Computed values

According to RPBE on r²SCAN geometries, an extra Ru atom in amorphous TiB2 (relaxed from the largest voids, mean over sites) (remark: not checked against measurements; a learned potential made the glass; the glass settled further at some sites) has a formation energy with μ_Ru = E(bulk Ru) of -1.01 eV.